First-principles data

compound; symmetry; system; theory; result
Sb2OTe2; No. 12; -; HSE06 with spin–orbit coupling; "intrinsic electrical conductivity in the most conductive direction divided by the relaxation time at 300 K 0.013 ×10¹⁸ per Ω m s; intrinsic electrical conductivity in the most conductive direction divided by the relaxation time at 600 K 1.1 ×10¹⁸ per Ω m s; intrinsic electrical conductivity in the most conductive direction divided by the relaxation time at 900 K 5.7 ×10¹⁸ per Ω m s; undoped σ/τ along the second-best conducting axis at 300 K 0.0044 ×10¹⁸ per Ω m s; undoped σ/τ along the second-best conducting axis at 600 K 0.32 ×10¹⁸ per Ω m s; undoped σ/τ along the second-best conducting axis at 900 K 1.4 ×10¹⁸ per Ω m s"
Ga2AlCrS6; C2/c; at 600 K; r²SCAN; "median mean free path of heat carriers 65 nm; κ-weighted median phonon speed 3.7 km s⁻¹; median τ of heat-carrying phonons 15 ps"